First-principles data

compound; case; method; remark; result
OH-terminated α-quartz SiO₂(0001) (9.7 geminal silanols/nm²); etch step (*O)2SiF2 + H2O(g) → (*O)SiF2(OH) + *OH (H2O breaking the Si-O back bond), in-plane supercell area: 1.44 nm2; transition-state theory on ωB97M-V//r²SCAN+rVV10 with a CCSD(T) cluster correction; r2SCAN+rVV10 missed its lab check on barriers; "log10 of the rate of crossing the barrier in s⁻¹ (from the gas at 1 Torr, per free site, 250 °C) -7.0; log10 of the rate of crossing the barrier in s⁻¹ (from the gas at 1 Torr, per free site, 600 °C) -3.4; log10 of the rate constant of crossing the barrier in s⁻¹ (from the adsorbed state, 25 °C) -14.0; log10 of the rate constant of crossing the barrier in s⁻¹ (from the adsorbed state, 250 °C) -3.1; log10 of the rate constant of crossing the barrier in s⁻¹ (from the adsorbed state, 600 °C) 2.7"
amorphous InGaZnO4 (cooled at 3 K/ps); "Zn atom (neighbours O at 1.97, 2.01, 2.05 and 2.06 Å; nearest metal Zn at 2.79 Å; 4.61 Å from the defect) at an O vacancy (charge +1; the missing O was bonded to 1 Ga and 3 Zn; nearest metals Ga at 1.9 Å, Zn at 2.1 Å, Zn at 2.8 Å, Zn at 3.1 Å and Ga at 3.3 Å)"; r2SCAN; "not checked against measurements; a learned potential made the glass; it may ionize in a larger cell; the isotropic part lacks core polarization; this form is never the stable one in HSE06"; "isotropic ⁶⁷Zn hyperfine coupling 15.5 MHz; principal ⁶⁷Zn hyperfine value (smallest in size) 14.7 MHz; principal ⁶⁷Zn hyperfine value (middle in size) 15.1 MHz; principal ⁶⁷Zn hyperfine value (largest in size) 16.6 MHz"
amorphous oxide with a metal composition of In:Ga:Zn = 1:2:1; "H atom (of a hydroxyl; nearest O at 0.967 and 2.58 Å; its O has Zn at 1.99 Å (which has 4 O), Zn at 2.03 Å (4 O), Zn at 2.09 Å (4 O)) at interstitial H (charge +1; as a hydroxyl; nearest metals Zn at 2.5 Å, Zn at 2.5 Å, Zn at 2.5 Å, Ga at 3.2 Å and Ga at 3.2 Å)"; LAK on r²SCAN geometries; "such values missed their lab check, which had only other elements; a learned potential made the glass"; "quadrupole coupling C_Q of ²H 0.299 MHz; field-gradient asymmetry η 0.01"
gas-phase addition of NH₃ to OsO₄ to form OsO₃(NH₂)(OH); -; CCSD(T)//ωB97X-D3(BJ); "not checked against measurements; its basis overbinds saddles with such heavy atoms, so the barrier is probably too low"; activation enthalpy at 298 K (from separated reactants, singlet path) 117.8 kJ/mol